Calculated properties

Nb$_2$W$_5$ intermetallic in #166 / r2SCAN / cell volume per atom 16.4 Å3/atom